Calculated properties

compound & space group & method & result \\
\hline
Li2CaIrCl8 & P-1, no. 2 & r2SCAN+rVV10 & electron DOS effective mass 12 m_e; effective density of states at the conduction band edge at 300 K 1e+21 cm⁻³; gap to the next-higher conduction band in the same spin channel 1.85 eV; effective mass of holes 13 m_e; m*_DOS,h 10 m_e; effective density of states at the valence band edge at 300 K 8.2e+20 cm⁻³ \\
YInTeS & R3m, no. 160 & r2SCAN+rVV10 & electron DOS effective mass 5.8 m_e; effective density of states at the conduction band edge at 300 K 3.5e+20 cm⁻³; ΔE to next CB 0.17 eV; effective mass of holes 0.30 m_e; m*_DOS,h 0.33 m_e; effective density of states at the valence band edge at 300 K 4.7e+18 cm⁻³ \\
CsPa2Cl8 & P-1, no. 2 & r2SCAN+rVV10 & electron DOS effective mass 6.7 m_e; effective density of states at the conduction band edge at 300 K 4.4e+20 cm⁻³; gap to the next-higher conduction band in the same spin channel 0.13 eV; E_CBM(opposite spin) − E_CBM 0.85 eV; m*_DOS,h 11 m_e; effective density of states at the valence band edge at 300 K 9.1e+20 cm⁻³ \\
Ba3TaP3O & Pnma, no. 62 & r2SCAN+rVV10 & electron DOS effective mass 1.9 m_e; effective density of states at the conduction band edge at 300 K 6.5e+19 cm⁻³; ΔE to next CB 0.00 eV; effective mass of holes 1.0 m_e; m*_DOS,h 1.3 m_e; effective density of states at the valence band edge at 300 K 3.9e+19 cm⁻³ \\
Ba3OTe2 & Pnma, no. 62 & r2SCAN+rVV10 & electron DOS effective mass 0.59 m_e; effective density of states at the conduction band edge at 300 K 1.1e+19 cm⁻³; ΔE to next CB 0.00 eV; effective mass of holes 0.91 m_e; m*_DOS,h 1.1 m_e; effective density of states at the valence band edge at 300 K 2.8e+19 cm⁻³ \\
C12H6MnN2O4 & C2/c & r2SCAN+rVV10 & electron DOS effective mass 5.0 m_e; effective density of states at the conduction band edge at 300 K 2.8e+20 cm⁻³; gap to the next-higher conduction band in the same spin channel 0.17 eV; effective mass of holes 23 m_e; m*_DOS,h 16 m_e; effective density of states at the valence band edge at 300 K 1.6e+21 cm⁻³ \\
K3Na2SnP3 & Cmce & r2SCAN+rVV10 & electron DOS effective mass 0.25 m_e; effective density of states at the conduction band edge at 300 K 3.1e+18 cm⁻³; ΔE to next CB 0.21 eV; effective mass of holes 2.3 m_e; m*_DOS,h 2.6 m_e; effective density of states at the valence band edge at 300 K 1e+20 cm⁻³ \\
Li2EuGeSe4 & I-42m, no. 121 & DFT-r2SCAN & electron DOS effective mass 0.50 m_e; effective density of states at the conduction band edge at 300 K 8.9e+18 cm⁻³; gap to the next-higher conduction band in the same spin channel 1.07 eV; m*_DOS,h 33 m_e; effective density of states at the valence band edge at 300 K 4.8e+21 cm⁻³; energy offset ΔE to the next same-spin valence band 0.00 eV \\
C5H6AgNO3 & P21 & r2SCAN+rVV10 & electron DOS effective mass 2.7 m_e; effective density of states at the conduction band edge at 300 K 1.1e+20 cm⁻³; ΔE to next CB 0.00 eV; effective mass of holes 13 m_e; m*_DOS,h 11 m_e; effective density of states at the valence band edge at 300 K 9.3e+20 cm⁻³ \\
C9H14CdKN3O10 & P-1, no. 2 & r2SCAN+rVV10 & electron DOS effective mass 9.4 m_e; effective density of states at the conduction band edge at 300 K 7.3e+20 cm⁻³; ΔE to next CB 0.06 eV; effective mass of holes 31 m_e; m*_DOS,h 12 m_e; effective density of states at the valence band edge at 300 K 1.1e+21 cm⁻³ \\
CsCaBr3 & I4/mcm & r2SCAN+rVV10 & electron DOS effective mass 0.50 m_e; effective density of states at the conduction band edge at 300 K 8.8e+18 cm⁻³; ΔE to next CB 0.00 eV; effective mass of holes 2.0 m_e; m*_DOS,h 6.6 m_e; effective density of states at the valence band edge at 300 K 4.3e+20 cm⁻³ \\
CsRbGeOSeS & C2/m & r2SCAN+rVV10 & electron DOS effective mass 0.43 m_e; effective density of states at the conduction band edge at 300 K 7.1e+18 cm⁻³; ΔE to next CB 1.37 eV; effective mass of holes 5.0 m_e; m*_DOS,h 7.3 m_e; effective density of states at the valence band edge at 300 K 4.9e+20 cm⁻³ \\